DFT results

rev-vdW-DF2//r2SCAN+rVV10 gives the reaction O-H* + HfCpCl3 → O-Hf(C5H5)Cl2* + HCl (HfCpCl3 = trichloro(cyclopentadienyl)hafnium) at a full inhibitor layer of acetic acid (bound by AcOH + OH* → C2H3O2* + H2O; 3.4 per nm²) on a-SiO2 with a surface OH coverage of 4.1 per nm² (1.45 nm² supercell) (remark: not checked against measurements; an unconfirmed saddle; one patch of a glass that a learned potential made; the slab has a lower form) an ETS relative to the separated reactants of 0.84 eV, a barrier height measured from the adsorbed state of 1.62 eV and a shift of the transition-state energy by the inhibitor, inhibited less uninhibited surface, each at its best site of 1.16 eV. PBEsol ΔSCF on r2SCAN+rVV10 geometries gives a C atom (in C8H20N2Si; bonded to 3 H and C; C-C 1.53 Å; one of 3 alike) of reacted SiH2(NHtBu)2 (split into C8H21N2Si (on Ru) and H (on Ru)) on clean Ru(0001) surface (coverage = 0.63/nm2) (remark: not checked against measurements; other products may be lower; a charge-transfer final state, so the main line may lie higher) a core-level C 1s binding-energy shift (relative to C bonded to 3 H and C in gaseous SiH2(NHtBu)2, after adding the adsorbate-free surface's work function) of -0.31 eV. r²SCAN predicts that an O atom (neighbours Ga at 1.84 Å (which has 3 O), Ga at 1.88 Å (4 O), Zn at 1.97 Å (4 O); 2.86 Å from the defect) at an O vacancy holding one H (charge 0; as H on metal; the missing O was bonded to 3 Ga; nearest metals Ga at 1.7 Å, Ga at 1.9 Å, Ga at 2.2 Å, Zn at 3.1 Å and Ga at 3.1 Å) in amorphous gallium-zinc oxide (2:1 Ga:Zn) (remark: not checked against measurements; a learned potential made the glass; this form is never the stable one in HSE06) has a one-third of the trace of the ¹⁷O hyperfine tensor of -62.5 MHz, a principal value of A(¹⁷O) with the smallest magnitude of -48.7 MHz, an oxygen-17 principal hyperfine parameter A of intermediate magnitude of -49.0 MHz and a ¹⁷O hyperfine principal value (largest in magnitude) of -89.9 MHz. harmonic transition-state theory on rev-vdW-DF2 gives the reaction CH2CHCHC* → CHCHCHC* + H* on Mo(110) (remark: this method missed its lab check on barriers) a log10 of the rate constant of the forward reaction in s⁻¹ at 200 °C of 10.9, a log10 of the rate constant of the forward reaction in s⁻¹ at 300 °C of 11.4, a log10 of the rate constant of the forward reaction in s⁻¹ at 400 °C of 11.7 and a log10 of the reverse rate constant in s⁻¹ at 300 °C, per site at unit coverages of 4.9.